Relaxed structures from a DFT study of Be on Si's site at the C core of the Lomer edge dislocation in SiC (F-43m)

They can include metastable forms and reference structures, such as a clean host or a free molecule. Learned potentials proposed many of the starting structures, and made any amorphous part.

The defect in the dipole's cell (BeC280Si279, charge +1, net moment 1 μB), relaxed in r2SCAN:
560
Lattice="15.3561 -15.482 -1.5404 15.3562 15.482 1.5401 0 0 12.3218" pbc="T T T"
Si 15.276 -13.824 0.002
C 13.863 -12.653 0.001
C 16.941 -12.727 0.001
Si 15.741 -9.397 0.001
Si 18.821 -9.447 0
Si 12.738 -9.31 0.001
Si 9.733 -9.187 0
C 20.428 -8.358 0
C 14.275 -8.258 0.001
C 17.308 -8.306 0
C 8.19 -8.183 -0.001
C 11.274 -8.195 0
Si 6.648 -5.153 -0.001
Si 9.726 -5.153 0
Si 12.735 -5.065 0
Si 15.73 -4.987 0
Si 18.816 -4.955 0
Si 21.963 -4.891 0
Si 25.122 -4.891 0.001
C 8.187 -4.171 0
C 5.176 -4.053 0
C 11.197 -4.052 0
C 14.166 -3.902 0
C 17.215 -3.86 0
C 20.337 -3.798 0
C 26.747 -3.799 0.003
C 23.541 -3.702 0.001
Si 7.034 -1.034 0
Si 9.336 -1.033 -0.001
Si 4.168 -0.674 0
Si 12.2 -0.673 0
Si 1.112 -0.581 0.002
Si 15.254 -0.582 0
Si 18.355 -0.52 -0.001
Si 28.715 -0.516 0.005
Si 21.519 -0.402 0.007
Si 25.539 -0.388 0.024
C 15.048 -14.908 1.542
Si 14.059 -11.562 1.542
Si 17.111 -11.634 1.541
C 18.751 -10.564 1.54
C 15.653 -10.491 1.54
C 12.678 -10.357 1.547
Si 8.188 -7.171 1.541
Si 11.274 -7.175 1.542
Si 14.286 -7.191 1.542
Si 17.321 -7.195 1.541
Si 20.431 -7.211 1.541
Si 23.543 -7.217 1.541
C 6.641 -6.169 1.54
C 9.735 -6.168 1.541
C 12.779 -6.11 1.541
C 15.787 -6.08 1.541
C 18.865 -6.079 1.541
C 21.987 -6.043 1.541
Si 8.186 -3.167 1.54
Si 5.248 -3.01 1.54
Si 11.124 -3.01 1.54
Si 14.041 -2.818 1.54
Si 17.095 -2.76 1.54
Si 20.247 -2.682 1.542
Si 26.833 -2.681 1.545
Si 23.542 -2.556 1.543
C 6.769 -2.043 1.54
C 9.602 -2.043 1.539
C 3.923 -1.755 1.54
C 12.447 -1.754 1.54
C 15.468 -1.668 1.54
C 18.562 -1.614 1.539
C 28.518 -1.614 1.543
C 21.766 -1.495 1.544
C 25.308 -1.497 1.548
Si 6.223 1.436 1.54
Si 10.146 1.436 1.54
Si 3.028 1.597 1.541
Si 13.339 1.598 1.54
Si 16.441 1.659 1.539
Si 19.484 1.746 1.538
Si 27.554 1.752 1.545
Si 22.372 2.075 1.537
C 8.186 2.409 1.54
C 4.765 2.654 1.541
C 11.605 2.654 1.54
C 14.782 2.754 1.54
C 17.856 2.822 1.538
C 20.786 3.024 1.523
C 23.633 3.336 1.531
Si 6.619 5.939 1.541
Si 9.754 5.939 1.541
Si 12.909 6.035 1.54
Si 15.992 6.081 1.54
Si 19.003 6.163 1.537
Si 22.012 6.284 1.537
C 8.187 7.104 1.541
C 11.302 7.123 1.541
C 14.424 7.172 1.54
C 17.463 7.215 1.539
C 20.467 7.277 1.538
Si 18.996 10.414 1.539
Si 12.913 10.526 1.542
Si 16 10.493 1.54
C 14.513 11.62 1.542
C 17.564 11.577 1.54
C 26.332 3.1 1.552
Be 24.904 2.168 1.82
Si 15.305 -13.82 3.082
C 13.906 -12.653 3.081
C 16.958 -12.726 3.081
Si 15.742 -9.396 3.081
Si 18.822 -9.446 3.081
Si 12.738 -9.307 3.086
Si 9.732 -9.185 3.088
C 20.428 -8.358 3.081
C 14.277 -8.258 3.084
C 17.309 -8.306 3.081
C 8.188 -8.183 3.082
C 11.273 -8.194 3.085
Si 6.648 -5.153 3.08
Si 9.726 -5.152 3.081
Si 12.735 -5.064 3.081
Si 15.731 -4.987 3.081
Si 18.817 -4.955 3.081
Si 21.964 -4.891 3.082
Si 25.122 -4.891 3.082
C 8.186 -4.17 3.08
C 5.176 -4.053 3.08
C 11.197 -4.052 3.08
C 14.166 -3.901 3.081
C 17.216 -3.86 3.08
C 20.338 -3.799 3.082
C 26.747 -3.8 3.084
C 23.542 -3.702 3.083
Si 7.035 -1.034 3.08
Si 9.336 -1.033 3.079
Si 4.169 -0.674 3.08
Si 12.201 -0.673 3.08
Si 1.115 -0.581 3.081
Si 15.255 -0.581 3.08
Si 18.358 -0.519 3.079
Si 28.719 -0.515 3.082
Si 21.539 -0.385 3.083
Si 25.53 -0.371 3.08
C 5.889 0.379 3.08
C 10.482 0.379 3.08
C 2.786 0.515 3.081
C 13.584 0.516 3.08
C 16.676 0.575 3.08
C 19.778 0.664 3.079
C 27.297 0.666 3.086
C 22.768 1.019 3.068
C 24.315 1.019 3.079
Si 8.186 3.574 3.081
Si 4.899 3.759 3.081
Si 11.473 3.759 3.08
Si 14.619 3.847 3.08
Si 17.674 3.913 3.078
Si 20.634 4.095 3.069
Si 26.479 4.123 3.082
Si 23.574 4.3 3.078
C 6.592 4.779 3.081
C 9.781 4.779 3.081
C 12.98 4.917 3.08
C 16.081 4.987 3.079
C 19.075 5.099 3.072
C 22.03 5.269 3.073
C 25.083 5.3 3.089
Si 11.299 8.27 3.081
Si 14.41 8.284 3.081
Si 17.448 8.286 3.079
Si 20.462 8.301 3.078
C 9.743 9.439 3.082
C 12.866 9.401 3.082
C 15.945 9.398 3.08
C 18.955 9.366 3.079
Si 14.631 12.722 3.082
Si 17.686 12.663 3.08
C 16.258 13.813 3.081
C 15.058 -14.907 4.622
Si 14.069 -11.563 4.622
Si 17.117 -11.633 4.621
C 18.754 -10.563 4.621
C 15.658 -10.49 4.621
C 12.675 -10.37 4.623
Si 8.187 -7.17 4.622
Si 11.274 -7.173 4.623
Si 14.287 -7.19 4.623
Si 17.322 -7.195 4.621
Si 20.432 -7.211 4.621
Si 23.543 -7.216 4.622
C 6.639 -6.169 4.62
C 9.734 -6.167 4.621
C 12.779 -6.11 4.622
C 15.788 -6.079 4.622
C 18.865 -6.079 4.622
C 21.987 -6.042 4.622
Si 8.186 -3.167 4.62
Si 5.248 -3.01 4.62
Si 11.124 -3.009 4.62
Si 14.042 -2.817 4.62
Si 17.096 -2.759 4.62
Si 20.252 -2.676 4.622
Si 26.832 -2.676 4.623
Si 23.546 -2.55 4.623
C 6.769 -2.043 4.62
C 9.603 -2.043 4.62
C 3.924 -1.755 4.62
C 12.447 -1.754 4.62
C 15.468 -1.668 4.62
C 18.563 -1.613 4.62
C 28.521 -1.613 4.622
C 21.772 -1.489 4.623
C 25.313 -1.492 4.624
Si 6.228 1.436 4.621
Si 10.143 1.436 4.62
Si 3.039 1.598 4.621
Si 13.332 1.598 4.62
Si 16.423 1.661 4.62
Si 19.443 1.753 4.618
Si 27.642 1.758 4.622
Si 22.26 2.098 4.609
Si 24.838 2.098 4.602
C 8.186 2.408 4.621
C 4.772 2.654 4.621
C 11.601 2.654 4.621
C 14.771 2.755 4.62
C 17.826 2.825 4.619
C 20.708 3.044 4.61
C 26.385 3.055 4.62
C 23.548 3.326 4.613
Si 6.619 5.939 4.621
Si 9.754 5.939 4.621
Si 12.908 6.035 4.621
Si 15.991 6.081 4.619
Si 19.002 6.161 4.614
Si 22.011 6.282 4.618
C 8.187 7.104 4.621
C 11.302 7.123 4.621
C 14.423 7.173 4.62
C 17.462 7.214 4.617
C 20.466 7.275 4.616
Si 18.996 10.414 4.619
Si 12.912 10.526 4.622
Si 15.999 10.492 4.62
C 14.513 11.62 4.621
C 17.564 11.577 4.62
C 22.744 1.053 6.149
Si 15.308 -13.821 6.162
C 13.908 -12.654 6.162
C 16.96 -12.726 6.162
Si 15.743 -9.397 6.162
Si 18.823 -9.446 6.162
Si 12.736 -9.313 6.163
Si 9.73 -9.196 6.159
C 20.429 -8.358 6.162
C 14.274 -8.261 6.162
C 17.309 -8.306 6.162
C 8.187 -8.188 6.159
C 11.27 -8.2 6.161
Si 6.647 -5.153 6.16
Si 9.726 -5.151 6.16
Si 12.736 -5.063 6.161
Si 15.731 -4.986 6.161
Si 18.818 -4.953 6.161
Si 21.965 -4.889 6.162
Si 25.122 -4.889 6.163
C 8.186 -4.17 6.16
C 5.175 -4.053 6.16
C 11.197 -4.051 6.16
C 14.167 -3.9 6.161
C 17.217 -3.859 6.161
C 20.339 -3.796 6.162
C 26.747 -3.798 6.164
C 23.543 -3.7 6.163
Si 7.035 -1.034 6.161
Si 9.336 -1.034 6.16
Si 4.172 -0.675 6.161
Si 12.199 -0.673 6.161
Si 1.12 -0.583 6.161
Si 15.252 -0.582 6.16
Si 18.356 -0.518 6.16
Si 28.728 -0.517 6.162
Si 21.546 -0.375 6.159
Si 25.54 -0.377 6.16
C 5.891 0.379 6.161
C 10.48 0.379 6.161
C 2.791 0.515 6.161
C 13.581 0.516 6.16
C 16.671 0.575 6.16
C 19.769 0.67 6.159
C 27.316 0.671 6.163
C 24.344 1.052 6.159
Si 8.186 3.574 6.161
Si 4.902 3.759 6.161
Si 11.47 3.759 6.161
Si 14.612 3.848 6.16
Si 17.661 3.916 6.159
Si 20.611 4.105 6.153
Si 26.479 4.108 6.162
Si 23.547 4.297 6.156
C 6.593 4.779 6.161
C 9.78 4.779 6.161
C 12.976 4.918 6.161
C 16.073 4.99 6.16
C 19.059 5.107 6.156
C 22.017 5.271 6.156
C 25.074 5.276 6.16
Si 11.298 8.271 6.162
Si 14.409 8.285 6.161
Si 17.447 8.286 6.158
Si 20.46 8.3 6.158
C 9.743 9.439 6.163
C 12.865 9.401 6.162
C 15.945 9.398 6.16
C 18.954 9.365 6.158
Si 14.632 12.722 6.161
Si 17.687 12.663 6.16
C 16.26 13.813 6.161
C 15.056 -14.907 7.702
Si 14.068 -11.564 7.703
Si 17.116 -11.633 7.702
C 18.753 -10.563 7.702
C 15.657 -10.491 7.702
C 12.674 -10.37 7.704
Si 8.187 -7.17 7.698
Si 11.274 -7.174 7.699
Si 14.286 -7.191 7.701
Si 17.321 -7.195 7.702
Si 20.432 -7.211 7.702
Si 23.543 -7.216 7.702
C 6.639 -6.169 7.699
C 9.734 -6.167 7.699
C 12.779 -6.11 7.7
C 15.787 -6.08 7.701
C 18.865 -6.079 7.701
C 21.987 -6.042 7.702
Si 8.186 -3.167 7.701
Si 5.248 -3.011 7.701
Si 11.124 -3.009 7.701
Si 14.041 -2.817 7.701
Si 17.095 -2.759 7.701
Si 20.252 -2.674 7.701
Si 26.833 -2.674 7.704
Si 23.543 -2.548 7.703
C 6.769 -2.043 7.701
C 9.602 -2.043 7.7
C 3.925 -1.756 7.701
C 12.447 -1.754 7.701
C 15.467 -1.668 7.701
C 18.561 -1.613 7.7
C 28.523 -1.613 7.703
C 21.771 -1.483 7.702
C 25.313 -1.484 7.705
Si 6.229 1.436 7.701
Si 10.142 1.436 7.701
Si 3.041 1.598 7.702
Si 13.33 1.598 7.701
Si 16.42 1.661 7.7
Si 19.438 1.756 7.698
Si 27.646 1.756 7.703
Si 22.253 2.099 7.689
Si 24.835 2.103 7.7
C 8.186 2.408 7.701
C 4.773 2.655 7.701
C 11.599 2.655 7.701
C 14.768 2.756 7.701
C 17.821 2.827 7.7
C 20.702 3.048 7.694
C 26.385 3.052 7.706
C 23.544 3.328 7.698
Si 6.619 5.939 7.702
Si 9.753 5.939 7.702
Si 12.906 6.035 7.701
Si 15.987 6.083 7.7
Si 18.995 6.166 7.697
Si 22.003 6.283 7.696
C 8.187 7.104 7.702
C 11.301 7.124 7.702
C 14.421 7.174 7.701
C 17.457 7.217 7.699
C 20.462 7.277 7.698
Si 18.996 10.413 7.7
Si 12.912 10.527 7.703
Si 16 10.492 7.701
C 14.514 11.62 7.702
C 17.564 11.577 7.7
Si 15.303 -13.821 9.242
C 13.901 -12.656 9.244
C 16.956 -12.727 9.242
Si 15.741 -9.397 9.242
Si 18.822 -9.446 9.242
Si 12.737 -9.31 9.242
Si 9.733 -9.186 9.234
C 20.428 -8.359 9.242
C 14.275 -8.259 9.241
C 17.308 -8.307 9.242
C 8.188 -8.184 9.237
C 11.273 -8.194 9.237
Si 6.648 -5.153 9.24
Si 9.726 -5.152 9.24
Si 12.735 -5.064 9.241
Si 15.73 -4.987 9.241
Si 18.817 -4.954 9.241
Si 21.964 -4.89 9.242
Si 25.121 -4.89 9.242
C 8.186 -4.17 9.241
C 5.176 -4.054 9.241
C 11.197 -4.052 9.241
C 14.166 -3.901 9.241
C 17.216 -3.86 9.241
C 20.338 -3.797 9.24
C 26.746 -3.797 9.243
C 23.542 -3.701 9.242
Si 7.035 -1.034 9.242
Si 9.336 -1.034 9.241
Si 4.172 -0.675 9.241
Si 12.199 -0.674 9.241
Si 1.119 -0.583 9.242
Si 15.251 -0.582 9.241
Si 18.354 -0.518 9.24
Si 28.726 -0.518 9.243
Si 21.539 -0.376 9.243
Si 25.538 -0.377 9.249
C 5.891 0.379 9.242
C 10.48 0.379 9.241
C 2.79 0.515 9.242
C 13.581 0.516 9.241
C 16.67 0.575 9.24
C 19.768 0.67 9.239
C 27.312 0.67 9.245
C 24.325 1.044 9.245
C 22.742 1.05 9.231
Si 8.186 3.573 9.242
Si 4.901 3.759 9.242
Si 11.47 3.759 9.241
Si 14.612 3.848 9.241
Si 17.66 3.917 9.239
Si 20.607 4.109 9.232
Si 26.479 4.11 9.246
Si 23.545 4.304 9.235
C 6.593 4.779 9.242
C 9.78 4.779 9.242
C 12.975 4.918 9.242
C 16.072 4.99 9.241
C 19.056 5.109 9.238
C 22.014 5.274 9.237
C 25.074 5.277 9.24
Si 11.298 8.271 9.242
Si 14.409 8.285 9.242
Si 17.446 8.286 9.24
Si 20.46 8.301 9.239
C 9.743 9.439 9.243
C 12.865 9.402 9.243
C 15.944 9.398 9.242
C 18.954 9.366 9.241
Si 14.633 12.722 9.242
Si 17.688 12.662 9.241
C 16.261 13.812 9.242
C 15.044 -14.908 10.783
Si 14.057 -11.563 10.783
Si 17.11 -11.634 10.782
C 18.75 -10.564 10.782
C 15.652 -10.491 10.783
C 12.671 -10.363 10.78
Si 8.188 -7.171 10.779
Si 11.274 -7.175 10.78
Si 14.286 -7.191 10.781
Si 17.321 -7.195 10.782
Si 20.431 -7.211 10.782
Si 23.543 -7.217 10.782
C 6.641 -6.169 10.78
C 9.735 -6.168 10.78
C 12.779 -6.11 10.781
C 15.787 -6.08 10.781
C 18.865 -6.079 10.781
C 21.986 -6.043 10.782
Si 8.186 -3.168 10.781
Si 5.248 -3.011 10.781
Si 11.124 -3.01 10.781
Si 14.041 -2.818 10.782
Si 17.094 -2.76 10.781
Si 20.247 -2.679 10.78
Si 26.836 -2.68 10.786
Si 23.542 -2.554 10.782
C 6.769 -2.043 10.782
C 9.602 -2.043 10.781
C 3.924 -1.755 10.782
C 12.447 -1.754 10.782
C 15.467 -1.668 10.781
C 18.561 -1.614 10.78
C 28.52 -1.612 10.785
C 21.766 -1.49 10.78
C 25.312 -1.493 10.783
Si 6.227 1.436 10.782
Si 10.143 1.436 10.782
Si 3.038 1.597 10.782
Si 13.332 1.598 10.781
Si 16.421 1.661 10.78
Si 19.44 1.753 10.778
Si 27.637 1.755 10.786
Si 22.247 2.118 10.76
Si 24.833 2.123 10.798
C 8.186 2.408 10.782
C 4.771 2.654 10.782
C 11.6 2.654 10.782
C 14.77 2.755 10.781
C 17.824 2.826 10.78
C 20.698 3.052 10.775
C 26.384 3.055 10.793
C 23.54 3.337 10.779
Si 6.619 5.939 10.782
Si 9.754 5.939 10.782
Si 12.908 6.035 10.782
Si 15.99 6.082 10.782
Si 19 6.164 10.78
Si 22.009 6.284 10.778
C 8.187 7.104 10.783
C 11.302 7.123 10.783
C 14.423 7.173 10.782
C 17.46 7.215 10.782
C 20.465 7.276 10.781
Si 18.996 10.414 10.781
Si 12.913 10.527 10.783
Si 15.999 10.493 10.782
C 14.514 11.621 10.783
C 17.564 11.577 10.782
C 24.237 0.932 12.166
C 5.888 0.378 12.322
C 10.482 0.379 12.322
C 2.784 0.515 12.322
C 13.584 0.516 12.321
C 16.675 0.575 12.32
C 19.778 0.662 12.319
C 27.285 0.665 12.326
C 22.779 0.992 12.259
Si 8.186 3.573 12.322
Si 4.899 3.759 12.322
Si 11.473 3.759 12.322
Si 14.618 3.847 12.321
Si 17.672 3.914 12.32
Si 20.628 4.103 12.318
Si 26.471 4.114 12.34
Si 23.573 4.302 12.322
C 6.592 4.778 12.323
C 9.781 4.779 12.322
C 12.979 4.917 12.322
C 16.08 4.987 12.322
C 19.07 5.103 12.322
C 22.029 5.271 12.321
C 25.082 5.298 12.314
Si 11.298 8.271 12.323
Si 14.41 8.285 12.322
Si 17.447 8.286 12.321
Si 20.461 8.301 12.32
C 9.743 9.439 12.323
C 12.866 9.401 12.323
C 15.945 9.398 12.322
C 18.955 9.366 12.321
Si 14.632 12.723 12.324
Si 17.687 12.663 12.322
C 16.259 13.813 12.323
